Relaxed structures from a DFT study of Al on Si's site next to Sb on Si's site in Si (Fd-3m)

They can include metastable forms and reference structures, such as a clean host or a free molecule. Learned potentials proposed many of the starting structures, and made any amorphous part.

A periodic cell (AlSbSi254), relaxed in HSE06:
256
Lattice="-10.8781 10.8781 10.8781 10.8781 -10.8781 10.8781 10.8781 10.8781 -10.8781" pbc="T T T"
Si 10.875 8.16 -8.16
Si 8.159 10.879 -8.159
Si 9.516 6.801 -6.801
Si 6.799 9.518 -6.801
Si 12.209 9.533 -6.785
Si 14.861 6.684 -6.684
Si 10.872 5.439 -5.439
Si 16.325 5.396 -5.396
Si 8.156 8.159 -5.439
Si 13.563 8.172 -5.413
Si 10.857 10.878 -5.421
Si 8.155 13.598 -5.44
Si 9.515 4.079 -4.079
Si 14.952 4.052 -4.052
Si 6.797 6.801 -4.081
Si 12.22 6.795 -4.062
Si 4.08 9.518 -4.079
Si 9.503 9.519 -4.067
Si 6.798 12.232 -4.085
Si 5.436 2.746 -2.746
Si 10.878 2.72 -2.72
Si 16.318 2.703 -2.703
Si 2.72 5.438 -2.719
Si 8.157 5.442 -2.72
Si 13.595 5.437 -2.714
Si 5.437 8.158 -2.719
Si 10.865 8.161 -2.709
Si 2.72 10.877 -2.719
Si 8.148 10.877 -2.712
Si 5.436 13.587 -2.732
Si 4.094 1.39 -1.39
Si 9.517 1.362 -1.362
Si 14.956 1.35 -1.35
Si 1.362 4.077 -1.357
Si 6.798 4.082 -1.363
Si 12.236 4.079 -1.357
Si 17.676 4.077 -1.357
Si 4.079 6.798 -1.36
Si 9.512 6.799 -1.354
Si 14.955 6.797 -1.356
Si 1.369 9.52 -1.35
Si 6.793 9.517 -1.355
Si 4.079 12.237 -1.36
Si 9.518 12.235 -1.361
Si 6.802 14.94 -1.377
Si 4.064 17.663 -1.388
Si 5.498 0.067 -0.068
Si 2.651 18.977 -0.068
Si 0.006 -0.001 0.001
Si 10.879 0.003 -0.004
Si 16.319 -0.004 0.004
Si 2.72 2.713 0.001
Si 8.176 2.74 0
Si 13.598 2.719 0.001
Si 0 5.438 0
Si 5.438 5.438 -0.001
Si 10.885 5.449 0.001
Si 2.723 8.156 0.004
Si 8.154 8.159 0.004
Si 0 10.877 0.001
Si 5.436 10.877 0.001
Si 2.715 13.596 -0.004
Si 8.16 13.592 -0.002
Si 5.425 16.291 -0.035
Al 3.936 -1.217 1.217
Si 6.813 1.388 1.345
Si 1.331 17.663 1.345
Si 9.526 -1.361 1.361
Si 14.958 -1.36 1.36
Si 20.396 -1.357 1.357
Si 1.329 1.39 1.375
Si 12.238 1.36 1.36
Si 17.677 1.36 1.36
Si 4.076 4.08 1.357
Si 9.53 4.094 1.359
Si 14.957 4.079 1.361
Si 1.359 6.798 1.36
Si 6.796 6.798 1.36
Si 12.242 6.804 1.361
Si -1.36 9.518 1.361
Si 4.079 9.518 1.36
Si 9.518 9.517 1.36
Si 1.359 12.237 1.36
Si 6.8 12.234 1.358
Si 4.08 14.95 1.361
Sb 5.444 -2.725 2.725
Si 10.886 -2.719 2.719
Si 16.318 -2.717 2.717
Si 8.184 0.034 2.706
Si 13.598 -0.001 2.716
Si -0.027 2.746 2.717
Si 5.437 2.722 2.718
Si 10.888 2.732 2.717
Si 16.317 2.719 2.718
Si 2.718 5.438 2.719
Si 8.158 5.441 2.719
Si 13.601 5.443 2.719
Si 0 8.158 2.718
Si 5.436 8.157 2.717
Si 10.878 8.16 2.72
Si 2.72 10.877 2.716
Si 8.159 10.876 2.72
Si -0.013 13.587 2.717
Si 5.438 13.589 2.719
Si 2.684 16.291 2.706
Si 2.651 0.068 2.779
Si 9.53 -4.079 4.079
Si 14.957 -4.073 4.073
Si 12.241 -1.358 4.081
Si -1.363 1.363 4.079
Si 4.064 1.388 4.094
Si 9.535 1.377 4.083
Si 14.958 1.355 4.074
Si 1.356 4.082 4.079
Si 6.796 4.081 4.077
Si 12.243 4.085 4.079
Si -1.362 6.801 4.078
Si 4.079 6.798 4.077
Si 9.516 6.8 4.077
Si -4.082 9.518 4.08
Si 1.364 9.517 4.074
Si 6.792 9.518 4.073
Si -1.366 12.232 4.079
Si 4.077 12.234 4.081
Si 1.342 14.94 4.083
Si 6.798 14.946 4.079
Si 6.913 -1.264 4.194
Si 10.882 -5.443 5.442
Si 16.317 -5.428 5.428
Si 13.599 -2.72 5.439
Si 10.883 0.002 5.44
Si 16.316 -0.004 5.435
Si 8.158 2.725 5.439
Si 13.598 2.712 5.429
Si -0.001 5.442 5.438
Si 5.438 5.441 5.439
Si 10.877 5.44 5.436
Si -2.72 8.159 5.437
Si 2.723 8.159 5.435
Si 8.147 8.158 5.428
Si -5.44 10.879 5.44
Si 0.007 10.877 5.429
Si 5.439 10.876 5.439
Si -2.721 13.598 5.436
Si 2.717 13.592 5.441
Si 8.201 -2.728 5.482
Si 5.425 0.034 5.465
Si 2.719 2.74 5.457
Si 9.52 -6.801 6.801
Si 14.957 -6.781 6.781
Si 6.798 -4.079 6.811
Si 12.241 -4.079 6.801
Si 4.08 -1.361 6.806
Si 9.545 -1.355 6.826
Si 1.357 1.362 6.798
Si 6.802 1.377 6.816
Si 12.24 1.361 6.8
Si -1.36 4.079 6.796
Si 4.078 4.094 6.811
Si 9.518 4.082 6.799
Si 14.956 4.067 6.784
Si -4.082 6.801 6.797
Si 1.365 6.799 6.793
Si 6.796 6.8 6.797
Si 12.234 6.799 6.796
Si -1.348 9.519 6.784
Si 4.079 9.517 6.799
Si 9.5 9.518 6.781
Si -4.08 12.241 6.796
Si 1.358 12.235 6.8
Si 6.798 12.235 6.801
Si 13.597 5.421 8.138
Si 0.01 8.161 8.146
Si 10.851 8.161 8.133
Si -2.702 10.878 8.138
Si 10.88 -8.161 8.161
Si 8.161 -5.442 8.163
Si 5.438 -2.719 8.167
Si 10.894 -2.721 8.175
Si 2.715 0.003 8.16
Si 8.16 0.002 8.164
Si -0.002 2.72 8.16
Si 5.436 2.732 8.169
Si 10.877 2.719 8.158
Si -2.72 5.439 8.153
Si 2.72 5.449 8.166
Si 8.155 5.44 8.158
Si -5.441 8.16 8.156
Si 5.439 8.16 8.159
Si -8.158 10.877 8.165
Si 2.72 10.877 8.159
Si 8.159 10.878 8.159
Si 9.521 -9.521 9.521
Si 9.52 -4.079 9.522
Si 1.359 -1.36 9.519
Si 6.8 -1.358 9.522
Si 4.079 1.36 9.519
Si 9.519 1.361 9.522
Si 1.362 4.079 9.517
Si 6.798 4.085 9.524
Si 12.235 4.08 9.516
Si -1.343 6.795 9.501
Si 4.08 6.804 9.523
Si 9.515 6.799 9.515
Si -4.065 9.533 9.49
Si 1.36 9.518 9.518
Si 6.799 9.518 9.518
Si 12.207 9.503 9.488
Si -2.694 8.172 10.844
Si 8.159 -8.159 10.879
Si 5.439 -5.44 10.88
Si 2.72 -2.717 10.879
Si 8.158 -2.72 10.88
Si 0 -0.001 10.879
Si 5.436 -0.001 10.879
Si 2.72 2.719 10.879
Si 8.148 2.712 10.879
Si 0.005 5.437 10.876
Si 5.438 5.443 10.882
Si 10.857 5.421 10.878
Si 2.72 8.161 10.879
Si 8.159 8.159 10.877
Si -3.965 6.684 12.142
Si 9.5 -6.781 12.238
Si 6.792 -4.073 12.238
Si 4.079 -1.36 12.239
Si 1.369 1.35 12.237
Si 6.793 1.355 12.239
Si -1.333 4.052 12.233
Si 4.08 4.079 12.238
Si 9.503 4.067 12.237
Si 1.363 6.797 12.236
Si 6.799 6.801 12.238
Si 8.147 -5.428 13.598
Si 5.436 -2.717 13.599
Si 2.723 -0.004 13.6
Si 8.154 -0.004 13.597
Si 0.016 2.703 13.599
Si 5.438 2.719 13.598
Si -2.677 5.396 13.606
Si 2.721 5.438 13.598
Si 8.156 5.439 13.597
Si 6.796 -6.797 14.956
Si 4.079 -4.077 14.958
Si 1.359 -1.36 14.958
Si -1.358 1.356 14.957
Si 4.079 1.36 14.958
Si 1.363 4.077 14.957
Si 6.797 4.081 14.956
Si 5.438 -5.44 16.316
Si 2.718 -2.719 16.318
Si 0 -0.001 16.318
Si -2.717 2.715 16.32
Si 2.72 2.719 16.318
Si 4.076 -1.357 17.676
Si 1.362 1.357 17.68

A periodic cell (AlSbSi254), relaxed in DD-r2SCAN (8.5% exact exchange):
256
Lattice="-10.8755 10.8755 10.8755 10.8755 -10.8755 10.8755 10.8755 10.8755 -10.8755" pbc="T T T"
Si 10.872 8.158 -8.158
Si 8.157 10.876 -8.157
Si 9.514 6.799 -6.799
Si 6.798 9.516 -6.799
Si 12.207 9.53 -6.783
Si 14.857 6.682 -6.681
Si 10.869 5.438 -5.437
Si 16.321 5.395 -5.394
Si 8.154 8.157 -5.437
Si 13.559 8.17 -5.411
Si 10.855 10.875 -5.419
Si 8.153 13.595 -5.439
Si 9.513 4.078 -4.077
Si 14.948 4.051 -4.051
Si 6.796 6.799 -4.08
Si 12.217 6.794 -4.061
Si 4.079 9.516 -4.078
Si 9.501 9.517 -4.066
Si 6.796 12.229 -4.083
Si 5.435 2.745 -2.744
Si 10.876 2.72 -2.719
Si 16.314 2.702 -2.702
Si 2.719 5.437 -2.719
Si 8.155 5.44 -2.719
Si 13.592 5.436 -2.713
Si 5.436 8.156 -2.718
Si 10.863 8.159 -2.708
Si 2.72 10.875 -2.718
Si 8.146 10.874 -2.711
Si 5.434 13.584 -2.731
Si 4.092 1.389 -1.389
Si 9.515 1.362 -1.362
Si 1.362 4.076 -1.356
Si 6.797 4.081 -1.362
Si 12.233 4.077 -1.356
Si 17.672 4.076 -1.356
Si 4.078 6.796 -1.359
Si 9.51 6.798 -1.353
Si 14.952 6.796 -1.355
Si 6.791 9.515 -1.355
Si 4.078 12.234 -1.36
Si 9.516 12.232 -1.36
Si 6.8 14.936 -1.377
Si 4.063 17.659 -1.387
Si 14.952 1.35 -1.349
Si 1.369 9.517 -1.349
Si 5.496 0.067 -0.067
Si 2.651 18.974 -0.067
Si 0.005 -0.001 0.001
Si 10.876 0.003 -0.003
Si 16.315 -0.004 0.004
Si 2.719 2.713 0.001
Si 8.174 2.739 0.001
Si 13.595 2.718 0.002
Si 0 5.437 0.001
Si 5.437 5.437 -0.001
Si 10.882 5.447 0.001
Si 2.722 8.155 0.004
Si 8.152 8.157 0.004
Si 0 10.875 0.002
Si 5.434 10.874 0.002
Si 2.715 13.593 -0.003
Si 8.158 13.589 -0.002
Si 5.424 16.287 -0.034
Al 3.936 -1.217 1.218
Si 6.811 1.387 1.345
Si 1.331 17.659 1.345
Si 9.523 -1.36 1.361
Si 14.954 -1.36 1.36
Si 20.391 -1.357 1.358
Si 1.329 1.389 1.374
Si 12.235 1.36 1.36
Si 17.673 1.36 1.36
Si 4.076 4.079 1.358
Si 9.528 4.093 1.359
Si 14.953 4.078 1.361
Si 1.359 6.796 1.36
Si 6.794 6.796 1.36
Si 12.239 6.803 1.361
Si -1.36 9.516 1.361
Si 4.078 9.515 1.36
Si 9.516 9.515 1.36
Si 1.358 12.234 1.36
Si 6.798 12.231 1.358
Si 4.079 14.946 1.361
Sb 5.442 -2.724 2.724
Si 10.883 -2.718 2.719
Si 16.314 -2.716 2.716
Si 8.183 0.034 2.706
Si 13.595 -0.001 2.716
Si -0.026 2.745 2.717
Si 5.436 2.721 2.718
Si 10.885 2.731 2.716
Si 16.313 2.719 2.718
Si 2.717 5.437 2.719
Si 8.157 5.439 2.719
Si 13.598 5.442 2.719
Si 0 8.156 2.718
Si 5.434 8.155 2.716
Si 10.875 8.158 2.72
Si 2.72 10.874 2.716
Si 8.157 10.874 2.719
Si -0.013 13.584 2.716
Si 5.437 13.586 2.719
Si 2.684 16.287 2.706
Si 2.651 0.067 2.778
Si 9.527 -4.078 4.079
Si 14.954 -4.072 4.072
Si 12.238 -1.358 4.08
Si -1.363 1.363 4.079
Si 4.063 1.387 4.093
Si 9.533 1.377 4.082
Si 14.955 1.355 4.073
Si 1.356 4.081 4.079
Si 6.795 4.08 4.077
Si 12.24 4.084 4.078
Si -1.362 6.799 4.078
Si 4.078 6.796 4.076
Si 9.514 6.798 4.077
Si -4.081 9.516 4.08
Si 1.363 9.515 4.073
Si 6.79 9.516 4.072
Si -1.365 12.229 4.078
Si 4.076 12.231 4.08
Si 1.341 14.936 4.082
Si 6.797 14.942 4.079
Si 6.912 -1.263 4.194
Si 10.88 -5.441 5.441
Si 16.313 -5.427 5.427
Si 13.596 -2.719 5.439
Si 10.881 0.002 5.44
Si 16.312 -0.004 5.434
Si 8.156 2.725 5.438
Si 13.595 2.712 5.428
Si -0.001 5.44 5.437
Si 5.437 5.439 5.438
Si 10.875 5.439 5.435
Si -2.719 8.157 5.436
Si 2.722 8.157 5.434
Si 8.145 8.157 5.427
Si -5.439 10.876 5.439
Si 0.007 10.874 5.428
Si 5.437 10.874 5.439
Si -2.721 13.595 5.435
Si 2.716 13.589 5.44
Si 8.199 -2.727 5.481
Si 5.424 0.034 5.464
Si 2.719 2.739 5.456
Si 9.518 -6.799 6.8
Si 14.954 -6.78 6.78
Si 6.797 -4.078 6.809
Si 12.238 -4.078 6.8
Si 4.079 -1.36 6.805
Si 9.543 -1.354 6.825
Si 1.356 1.362 6.797
Si 6.8 1.377 6.815
Si 12.238 1.361 6.798
Si -1.359 4.078 6.794
Si 4.077 4.093 6.81
Si 9.516 4.081 6.798
Si 14.952 4.066 6.783
Si -4.081 6.799 6.796
Si 1.365 6.798 6.792
Si 6.795 6.798 6.796
Si 12.231 6.797 6.795
Si -1.348 9.517 6.783
Si 4.078 9.515 6.798
Si 9.498 9.516 6.78
Si -4.079 12.238 6.795
Si 1.358 12.232 6.798
Si 6.796 12.232 6.8
Si 13.594 5.42 8.137
Si 0.01 8.159 8.145
Si 10.849 8.159 8.131
Si -2.701 10.875 8.137
Si 10.877 -8.159 8.159
Si 8.159 -5.441 8.162
Si 5.437 -2.718 8.165
Si 10.891 -2.72 8.173
Si 2.715 0.003 8.158
Si 8.158 0.002 8.163
Si -0.001 2.72 8.158
Si 5.435 2.731 8.167
Si 10.874 2.718 8.156
Si -2.719 5.438 8.151
Si 2.719 5.447 8.164
Si 8.153 5.439 8.157
Si -5.44 8.158 8.154
Si 5.438 8.158 8.157
Si -8.156 10.874 8.163
Si 2.719 10.874 8.158
Si 8.157 10.875 8.157
Si 9.518 -9.519 9.519
Si 9.518 -4.078 9.52
Si 1.358 -1.36 9.517
Si 6.798 -1.358 9.52
Si 4.078 1.36 9.517
Si 9.516 1.361 9.52
Si 1.362 4.077 9.515
Si 6.796 4.084 9.522
Si 12.232 4.079 9.514
Si -1.343 6.794 9.499
Si 4.079 6.803 9.521
Si 9.513 6.797 9.513
Si -4.065 9.53 9.489
Si 1.36 9.516 9.516
Si 6.797 9.516 9.516
Si 12.205 9.501 9.487
Si -2.693 8.17 10.841
Si 8.157 -8.157 10.877
Si 5.437 -5.438 10.878
Si 2.72 -2.716 10.877
Si 8.157 -2.719 10.878
Si 0 -0.002 10.876
Si 5.434 -0.001 10.877
Si 2.72 2.718 10.876
Si 8.146 2.712 10.877
Si 0.005 5.436 10.874
Si 5.437 5.442 10.88
Si 10.855 5.42 10.876
Si 2.719 8.159 10.877
Si 8.157 8.157 10.875
Si -3.963 6.682 12.139
Si 9.498 -6.78 12.236
Si 6.79 -4.072 12.236
Si 4.078 -1.36 12.236
Si 1.369 1.35 12.234
Si 6.791 1.355 12.237
Si -1.333 4.051 12.23
Si 4.079 4.078 12.235
Si 9.501 4.066 12.234
Si 1.363 6.796 12.234
Si 6.798 6.799 12.236
Si 8.145 -5.427 13.595
Si 5.434 -2.716 13.596
Si 2.723 -0.004 13.597
Si 8.152 -0.004 13.594
Si 0.016 2.702 13.596
Si 5.436 2.719 13.595
Si -2.676 5.395 13.603
Si 2.72 5.437 13.595
Si 8.154 5.437 13.594
Si 6.795 -6.796 14.953
Si 4.078 -4.076 14.955
Si 1.359 -1.36 14.955
Si -1.358 1.356 14.954
Si 4.078 1.36 14.955
Si 1.362 4.076 14.954
Si 6.796 4.08 14.952
Si 5.437 -5.438 16.312
Si 2.717 -2.719 16.314
Si 0 -0.001 16.315
Si -2.716 2.714 16.317
Si 2.719 2.719 16.315
Si 4.076 -1.357 17.673
Si 1.362 1.357 17.675

A periodic cell (AlSbSi254), relaxed in r2SCAN:
256
Lattice="-10.8885 10.8885 10.8885 10.8885 -10.8885 10.8885 10.8885 10.8885 -10.8885" pbc="T T T"
Si 10.885 8.168 -8.167
Si 8.166 10.889 -8.166
Si 9.525 6.807 -6.807
Si 6.806 9.527 -6.807
Si 12.221 9.542 -6.791
Si 14.874 6.689 -6.688
Si 10.882 5.444 -5.444
Si 16.341 5.401 -5.401
Si 8.164 8.167 -5.443
Si 13.575 8.179 -5.417
Si 10.868 10.888 -5.426
Si 8.163 13.611 -5.445
Si 9.524 4.082 -4.082
Si 14.966 4.056 -4.055
Si 6.804 6.807 -4.085
Si 12.231 6.802 -4.065
Si 4.084 9.527 -4.083
Si 9.512 9.528 -4.071
Si 6.804 12.244 -4.088
Si 5.441 2.748 -2.748
Si 10.889 2.723 -2.723
Si 16.334 2.706 -2.705
Si 2.722 5.443 -2.722
Si 8.165 5.447 -2.722
Si 13.608 5.442 -2.716
Si 5.443 8.166 -2.722
Si 10.876 8.169 -2.711
Si 2.723 10.888 -2.721
Si 8.156 10.887 -2.715
Si 5.441 13.6 -2.734
Si 4.097 1.391 -1.391
Si 9.527 1.364 -1.363
Si 14.97 1.351 -1.351
Si 1.363 4.081 -1.358
Si 6.805 4.086 -1.364
Si 12.248 4.082 -1.357
Si 17.693 4.081 -1.357
Si 4.083 6.805 -1.361
Si 9.521 6.806 -1.355
Si 14.97 6.804 -1.357
Si 1.37 9.529 -1.351
Si 6.799 9.526 -1.356
Si 4.083 12.249 -1.361
Si 9.528 12.246 -1.362
Si 6.808 14.954 -1.379
Si 4.068 17.68 -1.389
Si 5.502 0.068 -0.067
Si 2.654 18.996 -0.067
Si 0.005 -0.001 0.001
Si 10.889 0.003 -0.003
Si 16.334 -0.004 0.004
Si 2.723 2.717 0.001
Si 8.184 2.742 0.001
Si 13.611 2.721 0.002
Si 0 5.443 0.001
Si 5.443 5.444 -0.001
Si 10.895 5.454 0.001
Si 2.726 8.164 0.004
Si 8.162 8.167 0.004
Si 0 10.888 0.002
Si 5.441 10.887 0.002
Si 2.718 13.609 -0.003
Si 8.168 13.605 -0.002
Si 5.431 16.306 -0.034
Al 3.939 -1.217 1.218
Si 6.819 1.389 1.347
Si 1.333 17.68 1.347
Si 9.534 -1.362 1.362
Si 14.972 -1.362 1.362
Si 20.415 -1.359 1.359
Si 1.331 1.391 1.376
Si 12.25 1.361 1.362
Si 17.694 1.361 1.362
Si 4.08 4.083 1.359
Si 9.539 4.098 1.36
Si 14.971 4.083 1.362
Si 1.36 6.805 1.362
Si 6.802 6.804 1.362
Si 12.254 6.811 1.363
Si -1.362 9.527 1.362
Si 4.083 9.527 1.362
Si 9.527 9.526 1.361
Si 1.36 12.249 1.362
Si 6.806 12.246 1.36
Si 4.084 14.964 1.362
Sb 5.447 -2.725 2.726
Si 10.896 -2.722 2.722
Si 16.333 -2.719 2.72
Si 8.193 0.035 2.709
Si 13.611 -0.001 2.72
Si -0.026 2.748 2.72
Si 5.442 2.725 2.721
Si 10.899 2.734 2.72
Si 16.333 2.722 2.721
Si 2.721 5.444 2.722
Si 8.166 5.446 2.722
Si 13.614 5.448 2.722
Si 0 8.166 2.721
Si 5.441 8.165 2.72
Si 10.888 8.167 2.723
Si 2.723 10.887 2.72
Si 8.166 10.887 2.722
Si -0.013 13.6 2.72
Si 5.443 13.602 2.722
Si 2.687 16.306 2.709
Si 2.654 0.068 2.781
Si 9.539 -4.083 4.083
Si 14.972 -4.077 4.077
Si 12.253 -1.36 4.085
Si -1.364 1.364 4.084
Si 4.068 1.389 4.098
Si 9.545 1.379 4.087
Si 14.972 1.356 4.078
Si 1.357 4.086 4.084
Si 6.803 4.085 4.082
Si 12.255 4.089 4.083
Si -1.363 6.807 4.083
Si 4.083 6.804 4.081
Si 9.525 6.806 4.082
Si -4.086 9.527 4.084
Si 1.365 9.526 4.078
Si 6.798 9.527 4.077
Si -1.367 12.244 4.083
Si 4.081 12.246 4.085
Si 1.343 14.954 4.087
Si 6.805 14.96 4.083
Si 6.921 -1.264 4.2
Si 10.893 -5.448 5.448
Si 16.332 -5.433 5.434
Si 13.612 -2.722 5.445
Si 10.894 0.002 5.446
Si 16.332 -0.004 5.44
Si 8.166 2.728 5.445
Si 13.611 2.715 5.435
Si -0.001 5.447 5.443
Si 5.443 5.446 5.445
Si 10.888 5.445 5.442
Si -2.722 8.167 5.443
Si 2.725 8.167 5.44
Si 8.155 8.166 5.434
Si -5.445 10.889 5.445
Si 0.007 10.887 5.435
Si 5.444 10.887 5.445
Si -2.724 13.611 5.442
Si 2.719 13.605 5.446
Si 8.209 -2.731 5.488
Si 5.431 0.035 5.471
Si 2.722 2.742 5.463
Si 9.529 -6.807 6.808
Si 14.972 -6.788 6.788
Si 6.805 -4.083 6.818
Si 12.252 -4.083 6.808
Si 4.084 -1.362 6.813
Si 9.554 -1.356 6.833
Si 1.358 1.364 6.805
Si 6.808 1.379 6.823
Si 12.252 1.362 6.806
Si -1.361 4.082 6.803
Si 4.082 4.098 6.818
Si 9.528 4.086 6.806
Si 14.97 4.071 6.791
Si -4.086 6.807 6.804
Si 1.366 6.806 6.8
Si 6.803 6.806 6.804
Si 12.246 6.805 6.803
Si -1.35 9.528 6.791
Si 4.083 9.526 6.806
Si 9.509 9.527 6.788
Si 1.359 12.246 6.806
Si 6.804 12.246 6.808
Si -4.084 12.253 6.803
Si 13.611 5.426 8.146
Si 10.862 8.169 8.141
Si -2.705 10.888 8.146
Si 10.89 -8.169 8.169
Si 8.169 -5.448 8.171
Si 5.443 -2.722 8.175
Si 10.904 -2.724 8.183
Si 2.718 0.003 8.168
Si 8.168 0.002 8.172
Si -0.001 2.723 8.168
Si 5.441 2.734 8.177
Si 10.887 2.721 8.166
Si -2.722 5.444 8.161
Si 8.163 5.445 8.166
Si 2.723 5.454 8.174
Si -5.446 8.168 8.164
Si 0.01 8.169 8.154
Si 5.444 8.167 8.167
Si -8.166 10.887 8.172
Si 2.722 10.887 8.167
Si 8.167 10.888 8.167
Si 9.529 -9.53 9.53
Si 9.529 -4.083 9.531
Si 1.36 -1.362 9.528
Si 6.806 -1.36 9.531
Si 4.083 1.361 9.528
Si 9.528 1.362 9.531
Si 1.364 4.082 9.527
Si 6.804 4.089 9.534
Si 12.246 4.083 9.525
Si -1.344 6.802 9.51
Si 4.084 6.811 9.532
Si 9.524 6.805 9.524
Si -4.07 9.542 9.5
Si 1.361 9.527 9.527
Si 6.806 9.527 9.528
Si 12.219 9.513 9.498
Si 8.167 -8.166 10.889
Si 5.444 -5.445 10.89
Si 2.723 -2.719 10.89
Si 8.166 -2.722 10.89
Si 0 -0.002 10.889
Si 5.441 -0.001 10.89
Si 2.723 2.721 10.889
Si 8.156 2.715 10.89
Si 0.005 5.442 10.887
Si 5.443 5.448 10.893
Si 10.868 5.426 10.889
Si -2.696 8.179 10.854
Si 2.723 8.169 10.89
Si 8.167 8.167 10.888
Si 1.37 1.351 12.249
Si -1.334 4.056 12.245
Si 4.084 4.083 12.25
Si 9.512 4.071 12.249
Si -3.967 6.689 12.153
Si 1.364 6.804 12.248
Si 9.509 -6.788 12.25
Si 6.798 -4.077 12.25
Si 4.083 -1.362 12.251
Si 6.799 1.356 12.251
Si 6.806 6.808 12.25
Si 8.155 -5.433 13.611
Si 5.441 -2.719 13.612
Si 2.726 -0.004 13.613
Si 8.162 -0.004 13.611
Si 0.016 2.706 13.612
Si 5.443 2.722 13.612
Si -2.679 5.401 13.619
Si 2.723 5.444 13.611
Si 8.164 5.444 13.61
Si 6.803 -6.804 14.971
Si 4.083 -4.081 14.973
Si 1.36 -1.361 14.973
Si -1.359 1.358 14.972
Si 4.083 1.361 14.973
Si 1.364 4.081 14.972
Si 6.804 4.085 14.97
Si 5.443 -5.445 16.331
Si 2.721 -2.722 16.334
Si 0 -0.001 16.334
Si -2.719 2.717 16.336
Si 2.722 2.722 16.334
Si 4.08 -1.359 17.694
Si 1.363 1.358 17.696
